Calculated properties

At the r²SCAN+SOC level, C7H9N2NaO6 in P-1 (remark: The undoped crystal's own electrons and holes change the coefficient by 10 μV/K or more up to 10¹⁸ per cm³ at 900 K, and the second set's often at heavier doping and lower temperature too. Those values hang on the gap, and on giving electrons and holes the same relaxation time. r2SCAN usually makes a gap too narrow. HSE06 gives these bands a gap of 2.17 eV; The holes are so heavy that they may hop rather than move in bands, which the calculation assumes) shows an undoped Seebeck coefficient at 900 K of 733 μV K⁻¹.
According to r²SCAN+SOC, AgHg₂InTe₄ in I4̄2m, #121 (remark: The undoped crystal's own electrons and holes change the coefficient by 10 μV/K or more up to 10¹⁹ per cm³ at 300 K, up to 10¹⁹ at 600 K and up to 10²⁰ at 900 K, and the second set's often at heavier doping and lower temperature too. Those values, of which some even have their sign reversed, hang on the gap, and on giving electrons and holes the same relaxation time. r2SCAN usually makes a gap too narrow. HSE06 gives these bands a gap of 0.25 eV) has an intrinsic Seebeck coefficient along the a axis at room temperature of -73 μV K⁻¹, an intrinsic Seebeck coefficient along the a axis at 600 K of -65 μV K⁻¹, an intrinsic Seebeck coefficient along the a axis at 900 K of -59 μV K⁻¹, an intrinsic Scc(300 K) of -70 μV K⁻¹, an intrinsic Scc(600 K) of -62 μV K⁻¹ and an intrinsic Scc(900 K) of -54 μV K⁻¹.